Computed values

r²SCAN run on Nb3Si1.5B0.5 (space group P4/mbm), chemically disordered alloy finished: cell volume per atom = 15.1 Å³ per atom
HSE06 run on KZn4P3 (space group R-3m), Al-on-Zn substitution (AlZn), 6c lattice site at (0, 0, 0.41) in reduced coordinates (remark: further charges may be stable) finished: (+1/0) level relative to the valence band maximum = 1.20 eV, (+1/0) level's depth below the conduction band minimum = 0.00 eV
DD-RSH-CAM run on Li3BS3 (space group Pnma), interstitial Li (Li_i) (remark: further charges may be stable) finished: (+1/0) level relative to the valence band maximum = 4.14 eV, (+1/0) level's depth below the conduction band minimum = 1.32 eV
r²SCAN run on FeCo4Ga3 (space group P4/mmm), neutral Fe-site vacancy (VFe), at the Fe-rich extreme (remark: ends as Co on Fe's site beside a vacancy of Co) finished: formation enthalpy = 1.73 eV
HSE06 run on wurtzite AlN (space group P63mc), Sc on Al's site next to interstitial N finished: (-1/-3) level relative to the valence band maximum = 4.92 eV, (-1/-3) level's depth below the conduction band minimum = 0.68 eV
r²SCAN run on CaNbO3 (space group Pnma), neutral Ca vacancy, Ca-rich finished: defect formation energy without geometry optimisation = 2.99 eV, change in total magnetization = 0.0 μ_B
r²SCAN run on LaPt2In7 (space group I4/mmm), (103)-oriented surface, terminated by a half-occupied layer of La, with In beneath finished: surface formation energy = 0.93 J/m^2
r2SCAN with HSE06 band edges run on AlGeO3 (space group P-31m), N on O's site finished: luminescence band width at 300 K for capture of an electron by the defect with charge 0 = 0.68 eV
r²SCAN run on skutterudite Co2Ge3S3, (01-12)-oriented surface, terminated by a half-occupied layer of S, with Ge beneath, from the bulk band edges finished: E_vac − E_VBM = 4.71 eV
HSE06 run on beta-Ga2O3, Si–C complex (SiGa–CO) finished: total spin moment for q = +1 = 0 μ_B, total spin moment for q = 0 = 1 μ_B, total spin moment for q = -1 = 0 μ_B
r²SCAN run on Tm6UO12 (space group R-3), small electron polaron finished: trapping energy = 0.74 eV, trap level below the conduction band edge = 1.43 eV, distortion energy E_dist = 0.69 eV
r²SCAN run on GdCoSi2 (space group Cmcm), (010)-oriented surface, Si-terminated, with Gd beneath finished: μ_loc (topmost Gd atoms) = 7.10 μ_B